Computed values

r2SCAN meta-GGA run on Ta3Nb4 (I4/mmm), Ta-site Mo (site 1 of 2), 1-in-15 replacement finished: electronic DOS in a window of about ±0.4 eV centered on the Fermi energy = 1.295 states/eV per atom